Simulation summary

We ran RPA@r²SCAN on BaSr2In3Sn3H3 (R3) and found that its enthalpy of mixing ΔH$_{mix}$ from the P3m1 end members BaInSnH and SrInSnH is -0.690 meV/atom.